[r2SCAN+rVV10] Ti2SbS6 (C2/m): unscreened plasma energy of free electrons = 2.00 eV, least unscreened plasma energy over polarisations = 0.44 eV, lowest plasmon = 8.21 eV, interband onset = 0.33 eV, sunlight absorbed by an opaque piece = 67 %, daylight through a 10 nm film = 54 %
[r2SCAN] MnPa4O10 (I4/m, #87): elastic constant (C16) = 40.4 GPa
[r2SCAN] SnGeSiO6 (P312): nearest neighbours (Si–O) = 1.78 Å, nearest neighbours (Ge–O) = 1.87 Å, nearest neighbours (Sn–O) = 2.09 Å
[HSE06] Zn3Co3(AsO4)4 (P21/c): sizes of the largest moments within atomic spheres (Co) = 2.61 μB
[r2SCAN] Ti3NiIr2Al3 (P-62m, #189): permittivity at 633 nm (ε1) = 1.7, permittivity at 633 nm (ε2) = 27
[r2SCAN] BaSrCu2As2 (P-3m1, #164): reflectance (450 nm) = 44 %, reflectance (550 nm) = 42 %, reflectance (633 nm) = 42 %, reflectance (650 nm) = 42 %
[r2SCAN] Fe14NiRh (Cmmm, #65): energy of formation = -0.06 eV/atom
[r2SCAN] Y3In3Al (C2/m, #12): energy of formation = -0.58 eV/atom